Calculated properties

## hexagonal GaN, Mn–As defect pair (Mn_{Ga}–As_{N}), charge -1, spin 5/2, about C3v symmetry, nucleus: Ga with 4 N at 1.96 to 1.98 Å, 5.66 Å from the atom with the most spin
r2SCAN on HSE06 geometries results
C_Q(⁶⁹Ga): 9.28 MHz
Voronoi spin population of the atom: 0.005 electrons

## β-Ga2O3 in C2/m, Ta on Ga's site, charge +1, spin 1/2, on the Ga site with 6 O at a mean 2.00 Å, about Cs symmetry, nucleus: Ga with 4 O at 1.82 to 1.89 Å, 3.49 Å from the atom with the most spin, mean of 2 alike
PBEsol on HSE06 geometries results
remark: sensitive to the k-mesh
C_Q(⁶⁹Ga): 19.8 MHz
Voronoi spin population of the atom: 0.001 electrons